DFT results

CaGeSiO₅(100) surface (space group C2/c), O termination above O and CaGeSiO, from the bulk band edges
functional: hybrid DFT (HSE06)
EA: 2.39 eV

SrGa₂O₄ (strontium gallium oxide) (space group P2₁/c), (010) face, O termination above 2 O, from the bulk band edges
functional: DFT (r2SCAN)
EA: 3.63 eV

Sr₄RhO₆ (strontium rhodium oxide) (space group R3̄c), (101̄1) face, O termination above 2 Sr, from the bulk band edges
functional: DFT (r2SCAN)
EA: 2.50 eV

Ba3InCl3F6 (space group P63/m), (11-20) surface, ending in Cl over BaCl and BaF2, from the bulk band edges
functional: DFT (r2SCAN)
EA: 2.07 eV